crystal; symmetry; system; theory; remark; result
AlGaN2; P-4m2; (100) surface, 4.7 Å film; PBE+D3(BJ); doubtful: it includes the strain energy of another functional's geometry; γ_surf 2.49 J/m²
NbMoSe4; Pmmn; sheet, 4 layers; vdW-DF2; -; electron work function 5.89 eV